When Cs₃CuCd₂Br₉ (P3̄m1, No. 164) is calculated with r²SCAN+rVV10, the net spin moment is 0.0 μB/atom.